Computed values

| crystal | case | method | remark | segregation energy from its most stable site in bulk Mo (negative if bound) (most stable site) [eV] |
|---|---|---|---|---|
| Ag at the Σ11 (113)[1-10] symmetric tilt grain boundary in bcc Mo | 1.01 solute atoms per nm² | DFT (r2SCAN) | this method missed its lab check | -1.43 |